Simulation summary

pristine monoclinic HfO₂(-111), surface Hf atom (bonded to 6 O, and to N of the adsorbate; 1.1 Å below the adsorbate-free surface's top heavy atom) beside intact adsorbed HNMe2, coverage = 0.76/nm2
functional: r²SCAN ΔSCF on r²SCAN+rVV10 geometries
remark: its lab check passed, but had no case like this; less sure for a transition metal in a compound
ΔBE(Hf 4f7/2) vs. the substrate peak: 0.17 eV
initial-state term of ΔEB(Hf 4f7/2) relative to the substrate line: 0.12 eV
core-hole screening contribution to the Hf 4f7/2 BE shift relative to the substrate signal: 0.05 eV